Simulation summary

At the HSE06 hybrid DFT level, AlIn19Sb4As16 (P1) shows a cell volume per atom of 29.3 Å3/atom. According to r2SCAN meta-GGA, TaSc4C4 (C2/m) has a cell volume per atom of 13.7 Å3/atom. According to rev-vdW-DF2, PtBr2F2 (P21/c) has a cell volume per atom of 21.1 Å3/atom. At the r2SCAN meta-GGA level, Sn8PtSr7O24 (P4mm) shows a cell volume per atom of 13.4 Å3/atom. According to r2SCAN meta-GGA, In6Al29P36H3 (P3m1) has a cell volume per atom of 20.9 Å3/atom. According to r2SCAN+rVV10, Ra2CdO3 (Pnma) has a cell volume per atom of 19.5 Å3/atom. At the r2SCAN meta-GGA level, HfON (P-3m1) shows a cell volume per atom of 11.3 Å3/atom. According to r2SCAN meta-GGA, W4Ga2C3 (P-6m2) has a cell volume per atom of 12.4 Å3/atom.